At the r2SCAN+rVV10 level, the reaction MoO2Cl2 → MoOCl* + O* + Cl* (in which further bonds part too) on clean Ru(0001) surface (A = 1.01 nm² per cell) (remark: the saddle may be that of another motion) shows a Mo–O separation at the saddle point for the bond that breaks of 3.03 angstrom and a lower bound for the imaginary normal-mode frequency of the first-order saddle point of 56 cm⁻¹.
At the r2SCAN+rVV10 level, the reaction MoO2Cl2 → MoOCl* + O* + Cl* (in which further bonds part too) on clean Mo(110) surface (A = 1.12 nm² per cell) (remark: a structure isn't fully relaxed; other bonds change too) shows a Mo–O separation at the saddle point for the bond that breaks of 2.66 angstrom and a lower bound for the imaginary normal-mode frequency of the first-order saddle point of 97 cm⁻¹.